Computed values

Q: What does finite-field PBEsol give for those unreacted O-H bonds that were held in place (3 per cell) around the step O-H* + MoOCl4 → O-MoOCl3* + HCl on OH-covered monoclinic HfO2(-111) (2.3 terminal OH nm⁻², 2.3 bridging OH nm⁻²) (1.3 nm² cell) (remark: not checked against measurements; other bonds also changed, which the equation doesn't show; the product may have lower forms; each bond is taken as a local mode)?
A: The summed infrared intensity of their stretches (after the step, field normal to the surface) is 47 km/mol.